H solute at a symmetric Σ11 (113)/[1-10] tilt boundary in BCC Mo, at interstitial sites, 1.01 atoms nm⁻² of solute by r2SCAN + Landauer transport (remark: this method missed its lab check on pure metals' clean boundaries; may not be converged) -> segregation-induced change in GB specific resistance -0.009 fΩ m², specific resistance (resistance × area) 0.849 fΩ m², mean probability of electron backscattering at the interface 50.9 %, area-normalized Landauer conductance 0.5990 ×10¹⁵ S/m²
gaseous Si(SH)2, name: bis(sulfanyl)silicon by ωB97X-D3(BJ) -> Hirshfeld charge q(Si) 0.14 e, q_Hirshfeld per SH ligand -0.07 e
aqueous reaction CH3C(O)OOH + H14F2Si10 (SMILES F[Si]1(F)[SiH]2[SiH2][SiH]3[SiH2][SiH]([SiH2]2)[SiH2][SiH]1[SiH2]3) → CH3COOH + H14F2OSi10 (SMILES F[Si]1(F)O[SiH]2[SiH2][SiH]3[SiH2][SiH]([SiH2]2)[SiH2][SiH]1[SiH2]3), undissociated solutes at 1 mol L⁻¹ in pure water, no explicit solvent molecules by DLPNO-CCSD(T)/CBS//B3LYP-D4 plus ωB97M-V/SMD solvation (remark: checked against only a few measurements) -> Gibbs free energy of reaction at 25 °C -526.9 kJ/mol
the reaction H2O* → OH* + H* on Rh(111) precovered with 11.9 O per nm², 1.01 nm² cell by harmonic transition-state theory on r2SCAN+rVV10//rev-vdW-DF2 (remark: the same calculation in rev-vdW-DF2 missed its lab check on clean surfaces' barriers; the slab's lower magnetic state isn't used) -> log10 of the forward rate coefficient in s⁻¹ at 200 °C -2.3, log10 of the forward rate coefficient in s⁻¹ at 300 °C 0.3, log10 of the forward rate coefficient in s⁻¹ at 400 °C 2.1, log10 of the reverse rate constant in s⁻¹ at 300 °C, per site at unit coverages 11.6, common logarithm of the reaction probability per surface collision from the gas phase at 300 °C, layer blocking not included -8.3
elementary step CH3CH(CH3)NC(CH3)NC(CH2)CH3* + * → CH3CH(CH2)NC(CH3)NC(CH2)CH3* + H* on Cu(111) by harmonic transition-state theory on RPBE//rev-vdW-DF2 -> log10 of the forward rate coefficient in s⁻¹ at 200 °C -3.1, log10 of the forward rate coefficient in s⁻¹ at 300 °C -0.4, log10 of the forward rate coefficient in s⁻¹ at 400 °C 1.5, log10 of the reverse rate constant in s⁻¹ at 300 °C, per site at unit coverages 7.1
a-InGaZnO (In:Ga:Zn = 1:1:2), In atom (neighbours O at 2.10, 2.11, 2.27 and 2.31 Å; nearest metal Zn at 3.11 Å; 1.95 Å from the defect) with the most spin in its sphere at an O vacancy (charge +1; the missing O was bonded to 2 In and 2 Zn; nearest metals In at 2.0 Å, Zn at 2.0 Å, In at 2.5 Å, Zn at 2.6 Å and Zn at 3.5 Å) by HSE06 on r2SCAN geometries (remark: a learned potential made the glass; this form is never the stable one in HSE06) -> spin-up minus spin-down s-electron count in the atomic PAW sphere 0.174 electrons, p-orbital spin population in the atom's PAW sphere 0.111 electrons, on-site d spin population (PAW sphere) 0.002 electrons
gas-phase reaction Zr(NHMe)(OMe)3 → Zr(OMe)3 + NHMe by a collision-limit estimate on r2SCAN-D4//PBE0-D3(BJ) (remark: not checked against measurements) -> log₁₀ of the upper-bound high-pressure-limit rate coefficient in s⁻¹ at 200 °C -19.4, log₁₀ of the upper-bound high-pressure-limit rate coefficient in s⁻¹ at 300 °C -12.6, log₁₀ of the upper-bound high-pressure-limit rate coefficient in s⁻¹ at 400 °C -7.8
amorphous InGaZnO4 cooled from the melt at 3 K/ps, O atom (bonded to 2 In and 2 Ga; 3.95 Å from the defect) at interstitial H (charge +1; as a hydroxyl; nearest metals Ga at 2.5 Å, Ga at 2.5 Å, In at 2.7 Å, In at 2.7 Å and In at 3.0 Å) by r2SCAN (remark: not checked against measurements; a learned potential made the glass; without the cell's charged background, about 0.2 eV higher per unit of positive charge; with the core hole its sign may differ) -> O 1s XPS binding energy shift (initial-state approximation) referenced to the mean of all O sites in the defect-free film 0.17 eV, O 1s binding energy shift without final-state effects, relative to the same atom in the absence of the defect 0.06 eV
Y adatom on Al/Y-terminated C15 Al2Y(110), lowest-energy termination, no surface reconstruction by RPBE (remark: the same calculation in r2SCAN missed its lab check on pure metals' adatoms; its lowest form is Y on Al's site plus Al adatom; uses lower magnetic states in which it wasn't relaxed; this ideal face wouldn't be stable in equilibrium) -> barrier height for migration along the [-110] direction 1.61 eV, activation energy for diffusion along [-110] (formation + migration), stoichiometric crystal at 300 °C 1.96 eV, energy barrier for migration parallel to [-110] from the lowest metastable minimum on the path 1.28 eV
the transition state of the gas-phase abstraction Ir(MeCp)(chd) + NH2 → Ir(cyclo[CH2CHCHCHCHCH])(MeCp) + NH3, doublet path; chd: 1,3-cyclohexadiene by ωB97X-D3(BJ) -> abs(ν_imag) 1594 cm-1, Hirshfeld group charge Q of the atoms originating from the first reactant 0.09 e, net spin population on the first reactant fragment 0.44
cubic tungsten [Im-3m, No. 229], W-site Ru impurity at the edge dislocation (b = 1/2⟨111⟩), Burgers vector b = 1/2⟨111⟩, ξ = ⟨112⟩, glide on (110), linear defect density of 1 per 7.7 Å by PBEsol (remark: the same calculation in r2SCAN missed its lab check) -> defect–dislocation binding energy, positive for attraction 1.25 eV
β-Ga2O3 (C2/m) with 8.33% Ge occupancy of the Ga sublattice (N_Ge = 3.2×10²¹ cm⁻³), periodically repeated neutral dopants, site with 4 O neighbors and point symmetry m, r2SCAN lattice constants of the pristine host, no SOC by HSE06 on r2SCAN geometries (remark: this method missed its lab check; another form is close in energy, and other methods may prefer it) -> calculated shift in band-gap energy when the undoped host is given as many electrons, balanced by a uniform positive background charge -0.297 eV, upward shift of the absorption onset energy (pristine host, same electron density, uniform neutralising background) 1.768 eV, Drude effective mass of the pure host with as many conduction electrons on a homogeneous positive background 0.539 m_e, unscreened plasma frequency of the undoped host with the same number of electrons in a jellium background 2.85 eV
amorphous SiO2 with 4.1 OH/nm², band of the antisymmetric Si-Cl stretch of Cl bonded to Si (mixed with the skeletal bend at Si bonded to C, two Cl and O; one mode per cell) at the reacting site after the step O-H* + Si(nPr)Cl3 → O-Si(nPr)Cl2* + HCl, computational cell 1.5 nm² in area by r2SCAN+rVV10 (remark: one small patch, and a learned potential made the glass; the product may have lower forms) -> mean bond length ⟨r⟩ of the stretching bonds 2.055 Å, interatomic force constant along the bond axis, from the Cartesian Hessian 13.7 eV/Å², weight of the assigned motion in the band 76 %
a-InGaZnO (In:Ga:Zn = 1:3:6), Zn atom (with a share of the trapped electrons; neighbours O at 1.90, 1.95 and 2.03 Å; nearest metal Zn at 2.58 Å; 2.61 Å from the defect) at an O vacancy holding one H (charge -1; as H on metal; the missing O was bonded to 2 Ga and 2 Zn; nearest metals Ga at 1.8 Å, Ga at 2.2 Å, Zn at 2.4 Å, Zn at 2.6 Å and Zn at 2.9 Å) by r2SCAN (remark: not checked against measurements; a learned potential made the glass; metals trap two of the electrons, and in HSE06 such forms are almost never as stable as charge +1; without the cell's charged background, about 0.2 eV higher per unit of positive charge; with the core hole its sign may differ) -> Zn 1s XPS binding energy shift (initial-state approximation) referenced to the mean of all Zn sites in the defect-free film 0.43 eV, Zn 1s binding energy shift without final-state effects, relative to the same atom in the absence of the defect 0.61 eV
coherently strained Co on Ag(111), 1-monolayer film by r2SCAN+rVV10 -> Φ 4.61 eV, minimum interatomic distance between the first monolayer and substrate Ag 2.71 Å, Bader charge per atom in the first layer 0.07 e, absolute value of the Hirshfeld-projected spin moment per atom, top layer 2.03 Bohr magnetons, d-band center of the top layer relative to the Fermi level -1.27 eV
hexagonal BaPtSb [P-6m2, No. 187] by r2SCAN + Boltzmann transport with electron-phonon scattering (remark: this method missed its lab check; without dispersion, so weakly bound layers or chains may lie too far apart) -> ρa(295 K), phonon-limited 29.9 μΩ cm, phonon-limited electrical resistivity along c at 295 K 353 μΩ cm, 295 K lattice-scattering resistivity ρph (harmonic mean over the three principal axes) 43.0 μΩ cm, λ_mfp at 295 K, from ρλ/ρe-ph 3.61 nm
beta-Si3N4 (0001) with 6.0 OH and 6.0 NH groups per nm², reaction O-H* + MoO2Cl2 → O-MoO2Cl* + HCl at a full inhibitor layer of bis(dimethylamino)dimethylsilane (bound by SiMe2(NMe2)2 + H* → SiC4H12N* + C2H7N; 2.0 per nm²), 1.50 nm² of surface per supercell by r2SCAN+rVV10 (remark: not checked against measurements; an unconfirmed saddle; the slab has a lower form) -> ETS relative to the separated reactants 0.99 eV, energy barrier with respect to the adsorbed state 1.66 eV
amorphous In-Ga-Zn oxide (In:Ga:Zn = 1:2:1), Zn atom (neighbours O at 1.91, 1.94 and 2.18 Å; H at 1.61 Å; nearest metal Ga at 3.14 Å; 1.61 Å from the defect) at interstitial H (charge -1; as H on metal; nearest metals Zn at 1.6 Å, In at 1.9 Å, Ga at 2.8 Å, In at 2.9 Å and In at 2.9 Å) by HSE06 on r2SCAN geometries (remark: such values missed their lab check; a learned potential made the glass; usually not the lowest form at this charge) -> C_Q(⁶⁷Zn) 25.0 MHz, quadrupole asymmetry parameter η 0.33
conversion of the ring species cyclo[CH2CH2CH2CH2CH2CH2CH2CH2]* to cyclo[CH2CH2CH2CH2CH2CH2CH2CH]* with release of H* onto Ir(111) by r2SCAN+rVV10//rev-vdW-DF2 (remark: the same calculation in rev-vdW-DF2 missed its lab check) -> barrier height from the adsorbed reactant to the transition state 0.58 eV, apparent activation energy relative to the gas-phase reactant -0.49 eV
gas-phase reaction Pt(allyl)2 → Pt(allyl) + allyl by r2SCAN-D4//PBE0-D3(BJ) (remark: not checked against measurements) -> reaction enthalpy for bond cleavage at 298 K 373.4 kJ/mol
O-site N in amorphous In-Ga mixed oxide ([In]:[Ga] = 1:1), averaged over sites by DD-PBE0 (remark: a learned potential made the glass; not checked against measurements, and a related check on crystals missed) -> reaction energy ΔE for V_O (charge 0) + ½N2 → filled site (charge -1) with EF at the conduction band minimum (negative if favourable) -0.09 eV, reaction energy ΔE for V_O (charge +2) + ½N2 → filled site (charge -1) with EF at the conduction band minimum (negative if favourable) -0.99 eV
gas-phase dissociative ionization e⁻ + GaH(OMe) → GaH + OCH3⁺ (rearranged) + 2 e⁻ by CCSD(T)//ωB97X-D3(BJ) (remark: not checked against measurements) -> 0 K thermochemical threshold energy 9.50 eV
the Si vacancy on Si-terminated R-3m CaSi2(0001), ideal cut, lowest-energy termination by RPBE (remark: the same calculation in r2SCAN missed its lab check on pure metals' adatoms; this ideal face wouldn't be stable in equilibrium) -> migration energy Em 0.33 eV, total activation energy of diffusion (E_form + E_mig), stoichiometric crystal at 300 °C 1.40 eV
self-trapped holes (a peroxide at charge +2) in amorphous In-Ga-Zn oxide (In:Ga:Zn = 1:1:4), mean over sites at the top of the valence band, Fermi level at the conduction band minimum, against the perfect film by HSE06 (remark: a learned potential made the glass; not checked against measurements, and a related check on crystals missed) -> E_f (q = +2) 3.43 eV
bare TiN(100), C atom (bonded to H and 2 C; one of 4 alike) of intact adsorbed benzotriazole, coverage 0.86 per nm² by RPBE ΔSCF on r2SCAN+rVV10 geometries (remark: not checked against measurements) -> core-level C 1s binding-energy shift (relative to C bonded to H and 2 C in gaseous benzotriazole, 1.38 and 1.40 Å from its heavy neighbours, after adding the adsorbate-free surface's work function) -3.33 eV
fluorinated rutile GeO2(110), with 5.6 terminal F and 5.6 bridging F per nm², band of the skeletal bend at Ge bonded to two F and four O (mixed with the symmetric Ge-F stretch of F bonded to two Ge; 3 modes per cell), 1.1 nm² cell by PBEsol (remark: not checked against measurements; rough, from few k-points) -> infrared intensity per cell, sum of the two in-plane polarizations 0.0 km/mol
gaseous ScI, name: scandium monoiodide by CCSD(T)//ωB97X-D3(BJ) (remark: not checked against measurements; a ground state's spin is unsure; probably a little low, as the bonds to iodine come out too short) -> VEA 1.37 eV
gaseous Sn(SiH3)4, name: tetrakis(silyl)tin by r2SCAN-D4//ωB97X-D3(BJ) (remark: not checked against measurements) -> vertical ionisation energy (VIE) 8.95 eV, AIE 8.26 eV, adiabatic electron affinity 0.73 eV, vertical detachment energy of the anion 1.84 eV
trigonal Pt2Al3 [P-3m1, No. 164] by LAK (remark: not checked against measurements) -> ballistic conductance per unit area across the (0001) plane 0.315 ×10¹⁵ S/m², ballistic conductance per unit area across the (10-10) plane 0.482 ×10¹⁵ S/m², ballistic conductance per unit area across the (11-20) plane 0.485 ×10¹⁵ S/m², ballistic conductance per unit area across the (10-11) plane 0.437 ×10¹⁵ S/m², direction-averaged specific Sharvin conductance 0.434 ×10¹⁵ S/m²
reaction Ru(cymene)(chd)* → Ru(cyclo[C(C(CH3)2)CHCHC(CH3)CHCH])(chd)* + H* on Ru(0001) precovered with 10.1 H per nm², 1.59 nm² cell, chd: 1,3-cyclohexadiene, cymene: p-cymene by harmonic transition-state theory on RPBE//rev-vdW-DF2 (remark: the search may have missed a lower arrangement of the layer; may be too fast, as any rise to the separated fragments isn't counted; the reactant is unbound in this method, so this means little) -> log10 of the forward rate coefficient in s⁻¹ at 200 °C 8.2, log10 of the forward rate coefficient in s⁻¹ at 300 °C 9.0, log10 of the forward rate coefficient in s⁻¹ at 400 °C 9.6
gas-phase dissociative ionization e⁻ + Ru(allyl)2(CO)2 → Ru(allyl)2(CO) + CO⁺ + 2 e⁻ by PBE0-D3(BJ)//ωB97X-D3(BJ) (remark: not checked against measurements) -> 0 K thermochemical threshold energy 15.65 eV
ZrB2 [P6/mmm], Mo on Zr's site by RPBE on r2SCAN geometries (remark: not checked against measurements; may not be converged with the cell's size) -> E_sol(Mo), μ_Mo = E_bulk(Mo), μ_Zr = E_bulk(Zr) 2.33 eV